PBEsol ΔSCF on r2SCAN+rVV10 geometries run on hydroxyl-covered monoclinic HfO2(-111) with OH densities of 2.3 nm⁻² (terminal) and 2.3 nm⁻² (bridging), C atom (in C6H16HfN2; bonded to 3 H and C; C-C 1.53 Å) of the adsorbed product of the step O-H* + O-Hf(NEtMe)3* → (O)2Hf(NEtMe)2* + HNEtMe (earlier: Hf(NEtMe)4 binds at O-H and loses NEtMe as HNEtMe), areal coverage of 0.76 per square nanometer (remark: not checked against measurements; the product may have lower forms) finished: C 1s BE shift referenced to C attached to 3 H and one C in TEMAHf vapor = -0.62 eV
r2SCAN ΔSCF on r2SCAN+rVV10 geometries run on Mo(110), with half a layer of O in threefold hollows (2×1), C atom (bonded to 3 H and C) of intact adsorbed BuOH, coverage 0.89 per nm² (remark: not checked against measurements; the hole is probably overscreened in this small cell) finished: core-level C 1s binding-energy shift (relative to C bonded to 3 H and C in gaseous BuOH, after adding the adsorbate-free surface's work function) = -0.30 eV, final-state (screening) part of the C 1s shift (relative to C bonded to 3 H and C in gaseous BuOH, after adding the adsorbate-free surface's work function) = -1.25 eV
HSE06 ΔSCF on r2SCAN+rVV10 geometries run on OH-terminated amorphous InGaZnO4 (6.9 OH nm⁻²), C atom (bonded to 3 H and N; one of 8 alike) of intact adsorbed Ti(NMe2)4, areal coverage of 0.86 per square nanometer (remark: not checked against measurements; one small patch, and a learned potential made the glass; the surface is metastable, as it has a lower form) finished: C 1s core-level shift with respect to C bound to 3 H and N in gaseous Ti(NMe2)4 = -0.32 eV
PBEsol ΔSCF on r2SCAN geometries run on diamond cubic Si, complex formed by an interstitial hydrogen atom and an interstitial carbon atom, charge -1, atom: C with 1 H at 1.10 Å and 3 Si at 1.88 to 1.89 Å, part of the defect (remark: such values missed their lab check; one k-point can split like atoms by about 0.3 eV) finished: C 1s core-level shift with respect to C_Si in the 0 charge state = -1.39 eV
PBEsol ΔSCF on r2SCAN+rVV10 geometries run on amorphous SiO2 with 4.1 OH per nm², C atom (in a molecule with no bond to the surface; bonded to 2 H and 2 C; C-C 1.52 Å) of intact adsorbed butanal, coverage 0.69 per nm² (remark: not checked against measurements; one small patch, and a learned potential made the glass; the surface is metastable, as it has a lower form; at best metastable, as a reacted form is lower) finished: core-level C 1s binding-energy shift (relative to C bonded to 2 H and 2 C in gaseous butanal, 1.52 and 1.52 Å from its heavy neighbours) = -0.49 eV
r2SCAN ΔSCF on r2SCAN+rVV10 geometries run on clean (0001) surface of ruthenium, C atom (bonded to 3 H and C; one of 3 alike) of intact adsorbed tBuCOOH, areal coverage of 0.99 per square nanometer (remark: not checked against measurements; the hole is probably overscreened in this small cell; a charge-transfer final state, so the main line may lie higher) finished: core-level C 1s binding-energy shift (relative to C bonded to 3 H and C in gaseous tBuCOOH, after adding the adsorbate-free surface's work function) = 0.02 eV, final-state (screening) part of the C 1s shift (relative to C bonded to 3 H and C in gaseous tBuCOOH, after adding the adsorbate-free surface's work function) = -0.90 eV
r2SCAN ΔSCF on r2SCAN+rVV10 geometries run on bare (-111) surface of monoclinic ZrO2, C atom (bonded to 3 H and C; one of 2 alike) of intact adsorbed iPrOH, areal coverage of 0.75 per square nanometer (remark: not checked against measurements) finished: core-level C 1s binding-energy shift (relative to C bonded to 3 H and C in gaseous iPrOH) = -0.29 eV, initial-state part of the C 1s shift (relative to C bonded to 3 H and C in gaseous iPrOH) = 0.77 eV, final-state (screening) part of the C 1s shift (relative to C bonded to 3 H and C in gaseous iPrOH) = -1.06 eV
HSE06 ΔSCF on r2SCAN+rVV10 geometries run on hydroxylated α-Al2O3(0001) surface with 15.3 bridging OH groups per nm², C atom (in C4H12NSi; bonded to 3 H and N; one of 2 alike) of the adsorbed product of the step O-H* + SiMe2(NMe2)2 → O-SiMe2(NMe2)* + HNMe2, areal coverage of 0.73 per square nanometer (remark: not checked against measurements; the product may have lower forms) finished: C 1s XPS chemical shift vs. C bonded to 3 H and one N in gas-phase BDMADMS = -0.85 eV
r2SCAN ΔSCF on r2SCAN+rVV10 geometries run on p(2×2) asymmetric-dimer phase of clean Si0.5Ge0.5(100), C atom (in C4H12NSi; bonded to 3 H and N; one of 2 alike) of reacted SiMe2(NMe2)2 (split into C4H12NSi (on Ge and Si) and C2H6N (on Si)), areal coverage of 0.82 per square nanometer (remark: not checked against measurements; one random arrangement of the alloy; other products may be lower) finished: C 1s XPS chemical shift vs. C bonded to 3 H and one N in gas-phase BDMADMS = -0.04 eV, C 1s BE shift (initial-state only, vs. C bound to 3 H and N in (Me2N)2SiMe2 gas) = 1.98 eV, ΔE_final(C 1s) (screening part of the BE shift, vs C bonded to 3 H and N in gas-phase SiMe2(NMe2)2) = -2.02 eV
PBEsol ΔSCF on r2SCAN+rVV10 geometries run on β-Si3N4 (0001) with surface densities of 6.0 nm⁻² for NH2 and 6.0 nm⁻² for NH, C atom (in C5MoO5; bonded to O and Mo; C-O 1.15 Å, C-Mo 1.97 Å) of the adsorbed product of the step Mo(CO)6 → Mo(CO)5* + CO, areal coverage of 0.67 per square nanometer (remark: not checked against measurements; the product may have lower forms) finished: core-level C 1s binding-energy shift (relative to C bonded to O and Mo in gaseous hexacarbonylmolybdenum) = -3.00 eV
PBEsol ΔSCF on r2SCAN+rVV10 geometries run on pristine NiAl (110) facet, C atom (bonded to 3 H and Al; one of 2 alike) of intact adsorbed AlMe2(OiPr), areal coverage of 1.08 per square nanometer (remark: not checked against measurements) finished: binding-energy shift of the C 1s photoelectron peak, vacuum-referenced by adding the adsorbate-free surface's work function, relative to C attached to 3 H and one Al in gas-phase Me2AlOiPr = -1.92 eV
r2SCAN ΔSCF on r2SCAN+rVV10 geometries run on bare TiN(100), C atom (bonded to 3 H and In; one of 3 alike) of intact adsorbed InMe3, coverage 0.86 per nm² (remark: not checked against measurements; the hole is probably overscreened in this small cell) finished: chemical shift ΔEb of the C 1s core level, vacuum-referenced by adding the adsorbate-free surface's work function, relative to C bound to 3 H and In in an isolated In(CH3)3 molecule = -2.08 eV, final-state (screening) part of the C 1s shift (relative to C bonded to 3 H and In in gaseous InMe3, after adding the adsorbate-free surface's work function) = -1.99 eV